| crystal | symmetry | case | functional | remark | result |
|---|---|---|---|---|---|
| CoNiSi2 | Pmc21 | -0.5% biaxial strain in the (001) plane | PET-OMat-S (machine-learned potential) | - | total energy per atom referenced to zero strain 0.493 meV per atom; mean biaxial stress (tension positive) -1.346 GPa |
| Sc₂GaF₉ | P3̄m1 | -3.6% strain along [0001], no Poisson relaxation | hybrid DFT (HSE06) | doubtful: two programs disagree under PBEsol | total energy per atom referenced to zero strain 9.704 meV per atom |
| IrIn6O12 | R-3 | -0.5% uniaxial strain along [0001] | MACE-MPA-0+D3(BJ) (machine-learned potential) | - | total energy per atom referenced to zero strain 0.148 meV per atom; σ_uniaxial (tensile > 0) -0.757 GPa |
| Zr₄N₂O₅ | I4cm | +2% biaxial strain parallel to (110), zero out-of-plane strain | DFT-PBEsol | - | total energy per atom referenced to zero strain 14.48 meV per atom; mean biaxial stress (tension positive) 9.390 GPa |